HSE06 run on InGaZnO4 (space group P2/m), Re on Ga's site, with its cations ordered, in its lowest form at each charge (remark: not checked against measurements) finished: relaxation volume of the defect with charge +2, electron chemical potential at the VBM = 11.1 Å3, ΔV_rel (q = +2, EF = EC) = 18.5 Å3
HSE06-D3//r2SCAN+rVV10 run on adsorbed HCOOH on β-Si3N4(0001) with surface densities of 6.0 nm⁻² OH and 6.0 nm⁻² NH, molecular adsorption, coverage 0.67 nm⁻² (remark: not checked against measurements; the surface is metastable, as it has a lower form) finished: adsorption energy (negative if bound) = -0.71 eV
LDA run on wurtzite GaN with Mg on 4.17% of the cation sites and Ge on 4.17% of the cation sites, stress-free, one quasi-random Ga44Mg2Ge2N48 cell, single domain (remark: not checked against measurements) finished: piezoelectric coefficient e33 = 0.84 C m⁻², piezoelectric coefficient e31 = -0.47 C m⁻², piezoelectric coefficient e15 = -0.33 C m⁻², e31,f = -0.68 C m⁻²
ωB97M(2)//PBE0-D3(BJ) run on gas-phase reaction Fe(CO)4(CNMe) → Fe(CO)3(CNMe) + CO, CNMe: methyl isocyanide (remark: this method missed its lab check; far from the other functionals; a ground state's spin is unsure) finished: bond dissociation energy at 298 K (as an enthalpy) = 263.4 kJ/mol
rev-vdW-DF2//r2SCAN+rVV10 run on alpha-cristobalite SiO2 (101) surface, single silanol coverage 4.9 /nm², reaction O-Mg(C5H5)* + NH3 → O-Mg(NH2)* + CpH (co-reactant's ligand exchange; following O-H* + MgCp2 → O-Mg(C5H5)* + CpH; the grafted Mg is bonded to one O and one OH of the surface), 1.63 nm² supercell (remark: r2SCAN+rVV10 missed its lab check on barriers) finished: activation energy with respect to the adsorbed reactant = 1.28 eV, transition-state energy relative to the separated reactants = 0.24 eV
r2SCAN on HSE06 geometries run on monoclinic HfO2, H-H pair (H(i)–H(i)), charge +1, spin 1/2, about C1 symmetry, nucleus: H with 1 O at 0.98 Å and 1 Hf at 2.37 Å, part of the defect, 3.11 Å from the atom with the most spin (remark: this charge is never the stable one) finished: isotropic ¹H HFCC a_iso = 0.74 MHz, ¹H anisotropic hyperfine constant b (A∥ = a + 2b) = 1.08 MHz, local spin population from Voronoi analysis = 0.003 electrons
r2SCAN run on amorphous Ga-Zn-O with Ga:Zn = 5:1, 15 O atoms (those within 4 Å of the defect) at an O vacancy holding one H (charge -1; as H on metal; the missing O was bonded to 3 Ga; nearest metals Ga at 1.5 Å, Ga at 1.7 Å, Ga at 2.1 Å, Ga at 3.2 Å and Ga at 3.4 Å) (remark: not checked against measurements; a learned potential made the glass; metals trap two of the electrons, and in HSE06 such forms are almost never as stable as charge +1; without the cell's charged background, about 0.2 eV higher per unit of positive charge) finished: mean O 1s binding energy shift in the initial-state approximation, relative to the same atoms without the defect = -0.09 eV
ωB97X-D3(BJ) run on gaseous MoF4I finished: magnitude of the dipole moment = 1.17 D
r2SCAN run on w-ZnO with 4.17% Hf and 4.17% compensating vacancies on the cation sublattice, zero stress, one Zn44Hf2O48 special quasirandom structure (SQS), single-domain (remark: not checked against measurements) finished: stiffness coefficient C11 = 185 GPa, stiffness coefficient C12 = 112 GPa, stiffness coefficient C13 = 98 GPa, stiffness coefficient C33 = 159 GPa, stiffness coefficient C44 = 36 GPa
harmonic transition-state theory on optB88-vdW//rev-vdW-DF2 run on *CH2OH → *CHOH + *H on the Co/Si-terminated CoSi(100) facet (remark: the same calculation in rev-vdW-DF2 missed its lab check on barriers) finished: log10 of the forward rate constant in s⁻¹ at 200 °C = 8.8, log10 of the forward rate constant in s⁻¹ at 300 °C = 9.6, log10 of the forward rate constant in s⁻¹ at 400 °C = 10.2, log10 of the backward rate constant in site⁻¹ s⁻¹ at 300 °C and unit coverages = 11.2
RPBE run on Co substituting for Si at the Σ9 (221)[1-10] symmetric tilt grain boundary in fluorite CoSi2, one antisite per 1.27 nm² of boundary area (remark: not checked against measurements; a lower, rearranged form isn't counted) finished: Rice-Wang strengthening energy per antisite atom (positive = strengthening, negative = embrittling), antisite atom at its most stable site on either fracture surface = -0.18 eV
HSE06 on r2SCAN geometries run on 3C-SiC:P (F-43m, [P] = 1.5×10²¹ cm⁻³, 3.12% of C sites), neutral dopants in a periodic supercell, undoped r2SCAN lattice parameters, without SOC (remark: not checked against measurements) finished: folding-corrected band slope dE/dk at the Fermi surface relative to the undoped band's = 1.02, Bloch spectral weight of the unfolded band at the Fermi level EF = 92 %, proportion of the band's wavefunction weight on P sites at E = EF = 3.3 %, Fermi-surface band character from the original atom on the dopant site, before substitution = 0.9 %
RPBE//rev-vdW-DF2 run on (112) facet of tetragonal WSi2, Si-terminated, with adsorbed CH3, supercell area of 1.24 nm² (remark: not checked against measurements) finished: ΔE_ads per adsorbate (mean, 0.8 nm^-2, negative = exothermic) = -2.54 eV, ΔE_ads per adsorbate (mean, 3.2 nm^-2, negative = exothermic) = -2.48 eV, ΔE_ads per adsorbate (mean, 4.8 nm^-2, negative = exothermic) = -2.41 eV
r2SCAN on r2SCAN+rVV10 geometries run on hydroxylated MgO(111) surface with 13.1 bridging OH groups per nm², surface O atom (bonded to H, and to O of the adsorbate; donating an H bond to O; 1.4 Å above the adsorbate-free surface's top heavy atom) beside reacted atomic O (turned into HO2 (with OH from the slab, on Mg)), areal coverage of 1.09 per square nanometer (remark: other products may be lower; less sure, as electrons probably drifted into a level that the hole pulls down) finished: Bader charge of O with the core hole (hole charge included) = -0.50 e
PBEsol (partly with r2SCAN force constants) + T-matrix and Boltzmann transport run on zinc-blende Ge0.5Si0.5, Ge-site La (LaGe), ordered approximant, charge state q = -1, La off-centering with interstitial–vacancy pair character, 1 x 10^20 defects per cm³, electron–phonon scattering not included (remark: the same calculation in r2SCAN missed its lab check on dopants that give free carriers; from a small supercell, whose images affect the defect strongly; the real, disordered material conducts heat much less well; rough, as an atom is too loosely held to be harmonic) finished: phonon thermal conductivity degradation (T = 300 K) = 82 %, defect contribution to the thermal resistivity at room temperature = 43 m K/kW
transition-state theory on optB88-vdW//r2SCAN+rVV10 run on bare TiN(100) slab, reaction SiMe2(nBu)(NMe2) → C8H20NSi* + H* (by C-H scission, on the surface's metal atoms; SiMe2(nBu)(NMe2) = butyl(dimethylamino)dimethylsilane), 1.16 nm² supercell, gas pressure 10 Pa (remark: r2SCAN+rVV10 missed its lab check on sticking probabilities; assumes that the H is carried off; crowded by its periodic images) finished: log10 of the net turnover frequency in s⁻¹ at 150 °C, neglecting competing reactions = -4.4, log10 of the net turnover frequency in s⁻¹ at 250 °C, neglecting competing reactions = -3.6, log10 of the net turnover frequency in s⁻¹ at 350 °C, neglecting competing reactions = -3.7, log10 of the net turnover frequency in s⁻¹ at 450 °C, neglecting competing reactions = -3.7